h-BN by r2SCAN+rVV10 -> computed bandgap 4.09 eV; vs measured: band gap = 6.1 eV (h-BN)